Crystal; Symmetry; Functional; Bulk modulus [GPa]
Y6SnBi2Te3; C2/m; r2SCAN+rVV10; 62